Calculated properties

| Compound | Case | Method | Remark | Result |
|---|---|---|---|---|
| free-standing (100) slab of antipolar orthorhombic (Pbca) HfO2 with 6 cation layers | indexed in a 10.0 × 5.2 × 5.0 Å basis, double-sided H2O adsorption, 4 per side per 26 Å² cell | LDA on r2SCAN+rVV10 geometries | not checked against measurements | formation energy relative to monoclinic P21/c bulk and gas-phase H2O at 0 K -466.9 meV per cation; parent bulk phase energy with the monoclinic (P21/c) bulk set to zero 28.9 meV per cation |
| t-Hf0.5Zr0.5O2 (101) slab in vacuum (P42/nmc, 5 cation layers) | Miller indices referred to a 3.6 × 3.6 × 5.2 Å cell, alternating Hf and Zr planes, 2 H2O adsorbed per 45 Å² cell on each surface | one-shot HSE06 on r2SCAN+rVV10 orbitals and geometries | not checked against measurements; it may have no barrier to the lower form; only metastable | formation energy relative to monoclinic P21/c bulk and gas-phase H2O at 0 K 207.6 meV per cation |